Mg3La3PdAu2 (space group P-62m); HSE06 hybrid DFT (remark: doubtful: it includes the strain energy of another functional's geometry); enthalpy of formation -0.70 eV/atom
Cd3Hg2S2Se3 (space group R3m), Zn substituting for Cd (site 1 of 3), 16.7% Zn; HSE06 hybrid DFT; lattice parameter a 4.249 Å; c-axis lattice parameter 52.12 Å; average bond length at the dopant site (4 nearest neighbors) 2.531 Å; ΔV<sub>atom</sub>/V<sub>atom</sub> -2.109 %
trigonal Ti<sub>2</sub>C (space group P-3m1, trigonal), neutral carbon self-interstitial, 27-atom host supercell; GGA-PBEsol; DOS within ~0.4 eV of E<sub>F</sub> 0.702 states/eV per atom
hexagonal Na<sub>2</sub>TaVSe<sub>4</sub>(11-20) surface (space group P-6m2, hexagonal), 8.6-Å-thick slab; HISS; magnetic moment per atom 0.25 Bohr magnetons per atom
L12 NbRu<sub>3</sub>, tantalum replacing niobium, 1 of 8 replaced; r2SCAN meta-GGA; lattice parameter a 3.872 Å; average bond length at the dopant site (12 nearest neighbors) 2.735 Å; ΔV<sub>atom</sub>/V<sub>atom</sub> 0.001 %
orthorhombic HfTi<sub>2</sub>NbN<sub>4</sub> (space group Cmmm, orthorhombic), boron replacing nitrogen (next to 2 Hf, 2 Nb and 2 Ti), 1 of 16 replaced; HSE06 hybrid DFT; DOS within ~0.4 eV of E<sub>F</sub> 0.307 states/eV per atom
orthorhombic AgInBi(001) surface (space group Immm, orthorhombic), 11.7-Å-thick slab; PET-OMAD-S (machine-learned potential); surface energy per unit area 0.73 J m-2
monoclinic Zr<sub>2</sub>Mo<sub>3</sub>Si<sub>4</sub>(010) surface (space group P2<sub>1</sub>/c, monoclinic), 10.1-Å-thick slab; HSE06 hybrid DFT; WF 3.60 eV